Calculated properties

Formula	Symmetry	Case	Method	Remark	Log10 of the vacancies per host atom needed to trap half of the I (100 °C)	Log10 of the vacancies per host atom needed to trap half of the I (400 °C)	Log10 of the vacancies per host atom needed to trap half of the I (800 °C)
TaC	Fm-3m	iodine trapped by the carbon vacancy	r²SCAN+rVV10 on rescaled r²SCAN geometries	not checked against measurements; the small cell strains the interstitial, raising its energy; the small cell strains the trapped impurity, raising its energy	-72.7	-40.0	-24.8